Simulation summary

r²SCAN+D3(BJ) run on C16H15 [#2] finished: maximum distance from C to its first-shell neighbors = 1.499 Å
DFT (PBEsol) run on HfTa3Nb4 [#141] finished: DOS within ~0.4 eV of E_F = 1.433 states/eV per atom, configurational energy (P4/mmm ordering taken as zero) = -2.800 meV per atom